| Compound | System | Theory | Remark | Hf-I bond length (min) [Å] | Length of the longest hafnium–iodine bond [Å] | d_min(Hf_ads–O_surf) [Å] | max. Hf-O bond length (adsorbate-substrate) [Å] | Height above the topmost non-hydrogen atom of the adsorbate-free surface [Å] |
|---|---|---|---|---|---|---|---|---|
| Al2O3 (amorphous, 7.2 surface OH per nm²) | Hf atom (bonded to 4 I, and to 3 O of the surface) of intact adsorbed HfI4, 0.90 nm⁻² coverage | r2SCAN+rVV10 | one small patch, and a learned potential made the glass; the surface is metastable, as it has a lower form; a bond of the surface opens | 2.80 | 2.93 | 2.16 | 2.42 | 0.3 |